Calculated properties

According to PET-MAD-S 1.6 (machine-learned potential), indium replacing niobium in orthorhombic Pt₂Nb (Immm) (1-in-9 replacement) has a substitution energy of 1.32 eV.